Calculated properties

CaCuAs (P31m)
functional: r2SCANh
calculated widest gap near the Fermi level: 0.241 eV
calculated gap between filled and empty levels: 0.241 eV

Ca3V2O8 (C2/m), tellurium on the calcium site (site 2 of 2), 1-in-12 replacement
functional: PBEsol
remark: doubtful: two programs disagree under PBEsol
largest spin moment on one atom: 0.380 μB

Mo2IrCo (P4/mmm), (110) face, slab thickness = 7.6 Å
functional: HSE06
remark: doubtful: it includes the strain energy of another functional's geometry
surface energy: 3.37 J/m2

Co7Pd4Ni5 (Pmm2)
functional: SCAN+rVV10
density of states within about 0.4 eV of the Fermi level: 0.953 states/eV per atom
spin polarisation near the Fermi level: -71.48 %
largest spin moment on one atom: 2.077 μB

Nb7AlB6 (P-1), long dopant–dopant distance
functional: PBEsol
remark: doubtful: the cell, or its vacuum, may be too small for this result
interaction energy of the pair (negative for attraction): -0.293 eV

Cu2NiSiO5 (C2/m)
functional: PBEsol
remark: doubtful: the moment doesn't fit the electron count, so bands are partly filled on this k-mesh
density of states within about 0.4 eV of the Fermi level: 0.305 states/eV per atom
spin polarisation near the Fermi level: -12.92 %
largest spin moment on one atom: 1.554 μB

PtSn2V2Se10 (Cm)
functional: rVV10
remark: doubtful
magnetic moment: 0.01 μB/atom

WSnS2Se2, atomically thin sheet
functional: HSE06
remark: doubtful
work function: 5.91 eV

WIrCo2, thin film exposing the (010) face, ~9 Å slab cut parallel to the {10-10} planes of the hexagonal parent structure
functional: r2SCAN
magnetic moment: 0.58 μB/atom

VCoPt14 (P4/mmm), neutral Co-on-Pt antisite (site 1 of 5), 32-atom cell, from the pure elements
functional: MACE-MPA-0 (machine-learned potential)
formation energy: -0.05 eV

Zr2WMoC4 (P2/m), neutral Zr-on-W antisite, 32-atom cell
functional: HISS
density of states within about 0.4 eV of the Fermi level: 0.251 states/eV per atom

Sc2Fe3Al (P6_3/mmc), (10-10) face, slab thickness = 8.6 Å
functional: r2SCAN
remark: doubtful
surface energy: 1.83 J/m2

Ag2SnSb (P21/m), neutral H interstitial, 32-atom cell, from the pure elements
functional: PBEsol
formation energy: 0.64 eV

Ga8As7Sb (Pm), silicon on the gallium site (site 3 of 8), 1-in-16 replacement
functional: HSE06
calculated widest gap near the Fermi level: 0.958 eV
calculated gap between filled and empty levels: 0.000 eV

Al11InP2Sb10 (Amm2)
functional: r2SCAN
hole mass (harmonic mean over directions): 0.287 m_e
energy of mixing from In6PSb5 and Al6PSb5 in the Pmm2 structure: 0.187 meV/atom

Sn2Si6C7Ge (Cm), neutral tin antisite on the silicon site (site 4 of 6), periodic cell with 32 atoms
functional: r2SCAN
mean outward shift of the defect site's first shell of neighbours: 0.188 Å
largest shift of a host atom: 0.204 Å